First-principles data

| compound | case | functional | remark | nuclear quadrupole coupling constant C_Q of ¹⁷O [MHz] | electric-field-gradient (EFG) asymmetry η |
|---|---|---|---|---|---|
| amorphous InGaZnO4 quenched at 270 K/ps | O atom (bonded to 1 In, 1 Ga and 1 Zn; 2.79 Å from the defect) at an O vacancy holding one H (charge -1; as H on metal; the missing O was bonded to 2 In and 1 Ga; nearest metals Zn at 1.5 Å, In at 1.9 Å, Zn at 2.1 Å, Zn at 2.6 Å and Ga at 3.0 Å) | DFT (r2SCAN) | such values missed their lab check; a learned potential made the glass; metals trap two of the electrons, and in HSE06 such forms are almost never as stable as charge +1; includes a lasting rearrangement of the glass | 6.15 | 0.36 |